Calculated properties

Crystal & Symmetry & Case & Method & Remark & Result \\
\hline
CoPt2Ni2 & I4mm & neutral platinum antisite on the cobalt site (Pt_Co), 25-atom supercell & DFT (r2SCAN) & - & N(E) within ~0.4 eV of EF 0.971 states/eV per atom; spin polarization near the Fermi level -62.00 %; total magnetic moment per cell 20.1 Bohr magnetons; max. atomic spin moment ms 2.103 Bohr magnetons \\
Sc2MoAl3 & R-3m & neutral scandium vacancy (V_Sc), 24-atom supercell & DFT (r2SCAN) & - & N(E) within ~0.4 eV of EF 0.665 states/eV per atom \\
HfZr3N2 & Amm2 & - & vdW-DF3-opt2 & - & N(E) within ~0.4 eV of EF 0.508 states/eV per atom \\
VRh6Al & P4/mmm & - & DFT (PBEsol) & - & N(E) within ~0.4 eV of EF 0.831 states/eV per atom \\
Sc4BiSe2 & P21/m & antimony substitutional on bismuth (Sb_Bi), 1 in every 4 substituted & hybrid DFT (HSE06) & - & N(E) within ~0.4 eV of EF 0.455 states/eV per atom \\
UPS & P4/nmm & bromine substitutional on sulfur (Br_S), 25% Br-doped & DFT (PBEsol) & - & N(E) within ~0.4 eV of EF 1.819 states/eV per atom; spin polarization near the Fermi level 69.13 %; total magnetic moment per cell 9.076 Bohr magnetons; max. atomic spin moment ms 1.899 Bohr magnetons \\
CrB2 & P63/mmc & neutral B vacancy (site 1 of 3), 48-atom cell & HSE12 & - & N(E) within ~0.4 eV of EF 0.238 states/eV per atom \\
Ti5In6 & Immm & - & hybrid DFT (HSE06) & - & N(E) within ~0.4 eV of EF 0.488 states/eV per atom \\
TiCo4Au & F-43m & silver substitutional on gold (Ag_Au), 1 in every 4 substituted & DFT (PBEsol) & doubtful & N(E) within ~0.4 eV of EF 1.271 states/eV per atom; spin polarization near the Fermi level -59.00 %; total magnetic moment per cell 17.75 Bohr magnetons; max. atomic spin moment ms 1.284 Bohr magnetons \\
Au9Ga2Bi & P6/mmm & Cd substituting for Ga, 1 in 6 & vdW-DF3-opt2 & - & N(E) within ~0.4 eV of EF 0.308 states/eV per atom \\
SrAg2GeSi & I4mm & As substituting for Si, 1 in 5 & optB88-vdW & - & N(E) within ~0.4 eV of EF 0.290 states/eV per atom \\
Ba2AgZn3 & Fmmm & - & DFT (r2SCAN) & - & N(E) within ~0.4 eV of EF 0.699 states/eV per atom \\
Ag5BiTe6 & C2/m & neutral silver antisite on the tellurium site (Ag_Te) (site 2 of 2), 36-atom supercell & DFT (PBEsol) & - & N(E) within ~0.4 eV of EF 0.471 states/eV per atom \\
CoIr3 & Pm-3m & - & PBEsol+SOC & - & N(E) within ~0.4 eV of EF 1.377 states/eV per atom \\
face-centered tetragonal In & - & - & HISS & - & N(E) within ~0.4 eV of EF 0.358 states/eV per atom \\
FeAl3Si2 & I4cm & cobalt substitutional on iron (Co_Fe), 1 in every 4 substituted & MS1 & - & N(E) within ~0.4 eV of EF 0.231 states/eV per atom \\